{"compound": "NaTaF6", "space_group": "Fm-3m", "system": "+1% biaxial strain in the (111) plane", "method": "HSE06", "volume [Å³ per atom]": 18.7}
{"compound": "Ba5Hg", "space_group": "C2/m", "method": "HSE06", "lowest optical phonon at the zone centre (negative if imaginary) [cm⁻¹]": 29.75}
{"compound": "monoclinic As4BaCaMn8", "space_group": "P2/m", "method": "PBEsol+DMFT", "largest lasting moment of a d shell in the paramagnet [μB]": 3.757, "largest instantaneous moment of a d shell [μB]": 3.860}
{"compound": "hexagonal close-packed Ru", "method": "EAM (force field)", "remark": "without LO-TO splitting", "top optical phonon [cm⁻¹]": 318}